First-principles data

At the r2SCAN+rVV10 level, a C atom (in a molecule with no bond to the surface; bonded to 3 H and C; one of 4 alike) of intact adsorbed Zr(NEtMe)4 on β-Si3N4(0001) (6.0 NH2/nm², 6.0 NH/nm²) (areal coverage of 0.67 per square nanometer) shows a bond length C-H of 1.09 Å, a bond length C-C of 1.53 Å and a height above the adsorbate-free surface's top heavy atom of 2.9 Å.
At the r2SCAN+rVV10 level, a C atom (in C5H7NiO2; bonded to H and 2 C) of the adsorbed product of the step O-H* + Ni(acac)2 → O-Ni(acac)* + Hacac on α-cristobalite SiO2(101) surface with 4.9 single silanol groups per nm² (areal coverage of 0.61 per square nanometer) (remark: the product may have lower forms) shows a bond length C-H of 1.08 Å, a shortest bond length C-C of 1.39 Å, a longest bond length C-C of 1.41 Å and a height above the adsorbate-free surface's top heavy atom of 3.0 Å.